Computed values

Formula, Space group, Functional, Remark, Formation energy [eV per atom]
LaPS, Pnma, optB88-vdW, doubtful: it includes the strain energy of another functional's geometry, -1.84
Fe8Mn3Si5, Pm-3m, PET-OMat-S (machine-learned potential), -, -0.41
CuPd2Pt6, P-6m2, DFT-r2SCAN, -, -0.02
NbZrO4, I41md, DFT-r2SCAN, -, -3.21